Simulation summary

Within HSE06, In2AlAsSb2 (P1, #1) is found to have an onset energy of strong light absorption (abs. coeff. 10/μm) of 1.958 eV, a reflectance (589 nm) of 38.61 %, an imaginary refractive index (589 nm) of 0.668, a real refractive index (193 nm) of 1.015 and an imaginary refractive index (193 nm) of 2.423.